Calculated properties

At the PET-OMAD-S (machine-learned potential) level, Pb₆S₃SeTe₂ [C2/m, no. 12] ((100)-plane biaxial strain: +1%) shows a cell volume per atom of 29.0 Å³/atom.